{"formula": "Fm-3m YH2(111) on Fm-3m SrS(100)", "xc": "r2SCAN+rVV10", "d_min (film–substrate) [Å]": 2.49, "interface dipole potential step ΔV [eV]": 0.743}
{"formula": "ZrH2(101) [I4/mmm]/GaF3(10-11) [R-3c] stack, coincidence cell 2", "xc": "r2SCAN+rVV10", "remark": "this method failed a lab check: work of separation", "ideal work of separation [J m⁻²]": 1.42}
{"formula": "P63/mcm Nb5N6(0001) on P63/mmc LiO(0001)", "xc": "r2SCAN+rVV10", "d_min (film–substrate) [Å]": 1.82, "interface dipole potential step ΔV [eV]": 0.439}
{"formula": "MgBr2(0001) [P-3m1]/Cd2GeAs4(100) [Pnma] stack", "xc": "r2SCAN+rVV10", "ideal work of separation [J m⁻²]": 0.225, "d_min (film–substrate) [Å]": 3.55, "interface dipole potential step ΔV [eV]": -0.287}
{"formula": "I-42m NiSi3P4(102) on Pca21 ZrO2(110)", "xc": "r2SCAN+rVV10", "ideal work of separation [J m⁻²]": 1.87, "d_min (film–substrate) [Å]": 1.65, "interface dipole potential step ΔV [eV]": 2.57}
{"formula": "LiF(100) [Fm-3m]/ScNiSb(110) [F-43m] stack, coincidence cell 3", "xc": "r2SCAN+rVV10", "ideal work of separation [J m⁻²]": 0.460, "d_min (film–substrate) [Å]": 2.16, "interface dipole potential step ΔV [eV]": -1.89}
{"formula": "MgSb2O6(100) [P42/mnm]/TeO2(101) [P41212] stack", "xc": "r2SCAN+rVV10", "ideal work of separation [J m⁻²]": 0.719, "d_min (film–substrate) [Å]": 2.01, "interface dipole potential step ΔV [eV]": 0.905}
{"formula": "SiH/Bi2Te3 bilayer", "xc": "HSE06 with r2SCAN's spin-orbit shift", "calculated band gap E_g of SiH [eV]": 2.91}
{"formula": "MoTe2(0001) [P63/mmc]/ZrO2(111) [Fm-3m] stack, coincidence cell 2", "xc": "r2SCAN+rVV10", "ideal work of separation [J m⁻²]": 0.337, "d_min (film–substrate) [Å]": 3.22, "interface dipole potential step ΔV [eV]": 0.0210}
{"formula": "Rh(100) [Fm-3m]/VN(100) [Fm-3m] stack", "xc": "r2SCAN+rVV10", "ideal work of separation [J m⁻²]": 2.86, "d_min (film–substrate) [Å]": 2.07, "work function of Rh minus that of VN [eV]": 1.47}
{"formula": "In0.5Ga0.5As0.9375Sb0.0625/AlAs0.125Sb0.875 on InP(001)", "xc": "HSE06 + spin-orbit coupling", "conduction band discontinuity ΔE_c (positive if higher in AlAs0.125Sb0.875) [eV]": 0.884, "valence band discontinuity ΔE_v (positive if higher in In0.5Ga0.5As0.9375Sb0.0625) [eV]": -0.270, "calculated band gap E_g of In0.5Ga0.5As0.9375Sb0.0625 [eV]": 0.562, "calculated band gap E_g of AlAs0.125Sb0.875 [eV]": 1.18}
{"formula": "CuAlO2(01-12) [R-3m]/AlInP2(100) [P-4m2] [zincblende (110)] stack", "xc": "r2SCAN+rVV10 with HSE06 band edges", "valence band discontinuity ΔE_v (positive if higher in CuAlO2) [eV]": -0.539, "conduction band discontinuity ΔE_c (positive if higher in CuAlO2) [eV]": 0.771}
{"formula": "monolayer GaTe on Y(0001)", "xc": "r2SCAN+rVV10", "remark": "the sheet didn't stay whole", "work of separation without relaxation [J m⁻²]": 2.78, "interlayer distance [Å]": 2.38, "contact work function [eV]": 3.34, "vacuum level shift on adding the 2D layer [eV]": 1.23}
{"formula": "KBr(110) [Fm-3m]/NaCl(100) [Fm-3m] stack", "xc": "r2SCAN+rVV10", "ideal work of separation [J m⁻²]": 0.260, "d_min (film–substrate) [Å]": 2.92, "interface dipole potential step ΔV [eV]": -0.389}
{"formula": "CaCO3(10-14) [R-3c]/SrCO3(100) [Pnma] stack", "xc": "r2SCAN+rVV10 with HSE06 band edges", "valence band discontinuity ΔE_v (positive if higher in CaCO3) [eV]": 0.155, "conduction band discontinuity ΔE_c (positive if higher in CaCO3) [eV]": 0.885}
{"formula": "LaRuGeF", "sg": "#129", "case": "partner: Cu(001), face: (0 0 1)", "xc": "r²SCAN", "W_adh with Cu(001) (DFT, r²SCAN) [J m⁻²]": 1.40}